{"formula": "In5AlAs2Sb4", "sg": "P3m1, trigonal", "case": "biaxial ε_∥ = -2%, (0001) plane", "xc": "DFT (r2SCAN)", "length of lattice vector a [Å]": 4.395, "c [Å]": 22.26, "D_calc [g/cm³]": 5.520, "average nearest-neighbor distance ⟨d_NN⟩ [Å]": 2.684, "distance from aluminum to the closest atom in its first coordination shell [Å]": 2.454, "maximum distance from Al to its first-shell neighbors [Å]": 2.621}
{"formula": "PtIr2Cu3", "sg": "P-6m2, hexagonal", "case": "biaxial ε_∥ = +2.25%, (0001) plane", "xc": "HSE03", "calculated energy gap [eV]": 0.0}